{"formula": "monoclinic Ga2O3", "case": "F-Sn pair (FO–SnGa), defect charge 0, 3-fold O site (O–Ga 1.84–1.94 Å) and 6-fold Ga site (Ga–O 1.94–2.07 Å)", "xc": "r2SCAN", "Bader charge on a single O atom at 3.3 Å from the defect centre [e]": -1.29, "Bader charge on a single Ga atom at 3.4 Å from the defect centre [e]": 1.92, "mean Bader charge on 4 O atoms at 3.5 Å from the defect centre [e]": -1.30, "Bader charge on a single Ga atom at 3.9 Å from the defect centre [e]": 1.92, "Bader charge on a single O atom at 4.2 Å from the defect centre [e]": -1.31}
{"formula": "hydroxylated wurtzite ZnO(10-10), with 3.0 terminal OH, 3.0 bridging OH and 3.0 H2O per nm²", "case": "etch step *Zn + *OH + HF(g) → *Zn-F + H2O(g) (HF turning OH into H2O), 1.34 nm² surface cell", "xc": "RPBE//r²SCAN+rVV10", "remark": "not checked against measurements", "activation energy Ea with respect to the adsorbed reactant state [eV]": 0.29, "ΔETS vs. isolated reactants [eV]": -0.26, "Ea,rev (from adsorbed products) [eV]": 0.42, "largest forward energy span between any two states of the reaction profile, including desorption [eV]": 0.29}
{"formula": "reaction Ti(Cp)* → Ti* + (Cp)* on Si/Ti-terminated Ti5Si3(0001)", "xc": "harmonic transition-state theory on rev-vdW-DF2", "remark": "this method missed its lab check on barriers", "log10 of the rate constant of the forward reaction in s⁻¹ at 200 °C": -0.8, "log10 of the rate constant of the forward reaction in s⁻¹ at 300 °C": 1.5, "log10 of the rate constant of the forward reaction in s⁻¹ at 400 °C": 3.2}
{"formula": "isolated Fe adatom on a 1T-ZrS2 monolayer", "xc": "r²SCAN+rVV10", "remark": "this method missed its lab check on metal adatoms", "atomic adsorption energy with respect to the isolated atom (negative means binding) [eV]": -3.976}
{"formula": "amorphous Ga-Zn oxide (Ga:Zn = 1:5)", "case": "O atom (neighbours Ga at 1.91 Å (which has 4 O), Zn at 1.92 Å (4 O), Zn at 1.97 Å (3 O), Zn at 2.06 Å (3 O); 2.77 Å from the defect) at an O vacancy (charge 0; the missing O was bonded to 4 Zn; nearest metals Zn at 1.6 Å, Zn at 1.7 Å, Zn at 1.7 Å, Zn at 1.9 Å and Zn at 3.7 Å), 1 eV broadening, energy scale calibrated to ZnO's measured peak", "xc": "LAK with a full core hole on r²SCAN geometries", "remark": "not checked against measurements; a learned potential made the glass", "O K-edge XANES peak height (absolute cross section, peak 1 of 2) [Mb]": 1.14, "O K-edge XANES peak height (absolute cross section, 2nd of 2 peaks) [Mb]": 0.50}
{"formula": "monoclinic ZrO2", "case": "Au at the Zr position (AuZr), charge 0, spin 1/2, about C1 symmetry, nucleus: Au with 4 O at 1.94 to 2.01 Å, part of the defect, 3.03 Å from the atom with the most spin", "xc": "PBEsol on HSE06 geometries", "remark": "this charge is never the stable one", "Voronoi atomic spin population ρ [electrons]": 0.019}
{"formula": "substitutionally Ce-doped Zn2SnO4 (P4122) (12.5% of Zn sites, 3.1×10²¹ cm⁻³)", "case": "charge-neutral periodic doping, site bonded to 4 oxygen atoms, cell fixed to the undoped r2SCAN lattice, no spin-orbit interaction", "xc": "HSE06 on r²SCAN geometries", "remark": "this method missed its lab check", "Fermi energy EF above the valence-band maximum (VBM) [eV]": 5.080, "absorption-edge blueshift [eV]": 1.853, "conduction-electron optical mass m_opt [m₀]": 0.537, "unscreened plasma energy ħω_p [eV]": 2.81}
{"formula": "(0001) surface of ruthenium with every fcc hollow occupied by one hydrogen atom", "case": "surface Ru atom (bonded to 3 H and 9 Ru, and to Al of the adsorbate; 0.1 Å above the adsorbate-free surface's top heavy atom) beside intact adsorbed Al(NMe2)3, adsorption density 0.99 nm⁻²", "xc": "RPBE ΔSCF on r²SCAN+rVV10 geometries", "remark": "its lab check passed, but had no case like this; a bond of the surface opens", "binding energy of the Ru 3d5/2 photoemission line (zero at the Fermi level, calibrated using one measured line) [eV]": 279.87, "Ru 3d5/2 relative binding energy (substrate line set to zero) [eV]": -0.13}
{"formula": "otherwise H-covered Ge(001)-2×1", "case": "reaction AlCl3(g) → AlCl2* + Cl* (dissociative adsorption) at the two atoms of one dimer (bare Ge and bare Ge), 2.56 nm² cell", "xc": "r²SCAN+rVV10", "d(Al-Ge) of the new bond, product [Å]": 2.43, "d(Cl-Ge) of the new bond, product [Å]": 2.20}
{"formula": "SiCl4* → SiCl3* + Cl* on the Ni-terminated δ-Ni2Si(100) surface (b < a < c setting) with 13.4 Si/nm² preadsorbed", "case": "surface cell area 1.05 nm²", "xc": "RPBE//rev-vdW-DF2", "remark": "the surface itself rearranges; the saddle is mainly another motion than the bond's breaking", "reverse Ea relative to isolated adsorbed products [eV]": 2.13}
{"formula": "O vacancy with added 2 H near the interface of amorphous Al2O3 on SnO(001)", "case": "a-Al2O3 side of interface 1, d = 1.1 Å", "xc": "HSE06+D3(BJ)", "remark": "one site in one model", "net magnetic moment (spin only) in charge state 0 [μ_B]": 0.00}
{"formula": "hydroxylated (101) face of α-cristobalite SiO2 with 4.9 OH nm⁻² present as single silanols", "case": "band of the Si-O stretch of OH bonded to Si (mixed with the motion of the slab's own bonds; bend of OH bonded to Si; 2 modes per cell) at the reacting site before the step O-SiMe3* + InMe3 → O-InMe2* + SiMe4 (earlier: SiMe3(NMe2) binds at O-H and loses NMe2 as HNMe2), cell area 1.6 nm²", "xc": "rev-vdW-DF2", "mean bond distance of the stretching bonds [Å]": 1.638}
{"formula": "clean Al(111)", "case": "reacted NO (split into N (on Al) and O (on Al)), adsorption density 0.91 nm⁻²", "xc": "r²SCAN on r²SCAN+rVV10 geometries", "remark": "other products may be lower", "work function of the adsorbate-covered surface [eV]": 4.15}
{"formula": "Ti replacing Al at the coincidence heterointerface of Al3Sc(111) and the N-terminated (111) face of TiN", "case": "on the highest-compression Al site, 1 solute per 0.87 nm², 1:4 surface-cell ratio, 0° in-plane rotation, TiN under -3.4% and -3.4% strain", "xc": "r2SCAN", "remark": "not checked against measurements; an idealized interface, with no sites tried inside the TiN", "segregation energy relative to a substitutional site in bulk Al3Sc (negative = favorable segregation) [eV]": -1.58}
{"formula": "SiC", "sg": "F-43m", "case": "Fe on Si's site at the C core of the Lomer edge dislocation, Burgers vector 1/2⟨110⟩, line along ⟨110⟩, glide plane (001), core structure: 5/7 ring, one defect per 12.3 Å of line", "xc": "r2SCAN", "remark": "the crystal between the cell's cores is strongly sheared", "Fe nearest-neighbour distance at the dislocation core (q = -1) [Å]": 2.07, "Loewdin partial charge of the iron atom at the dislocation core, for overall defect charge -1 [e]": 1.39, "Hirshfeld magnetic moment of Fe at the dislocation core in charge state -1 [μ_B]": 3.83, "distance r from the core center, most stable site, charge state -1 [Å]": 3.1, "excess Voronoi cell volume in the defect-free core at its preferred segregation site (charge state -1) [%]": 19.8}
{"formula": "splitting of surface-bound CH3CH(CH3)OH into surface-bound CH3CH(CH2)OH and H on the iridium (111) surface already carrying 1.9 ethylcyclopentadienyl ligands per square nanometer", "case": "surface cell area 1.61 nm²", "xc": "rev-vdW-DF2", "carbon-hydrogen distance in the activated complex (bond being broken) [Å]": 1.47, "imaginary frequency of the transition state (magnitude, rigid slab) [cm-1]": 843, "net adsorbate charge at the transition state from Bader analysis [e]": 0.01, "zero-point vibrational energy correction to the forward reaction barrier [eV]": -0.14}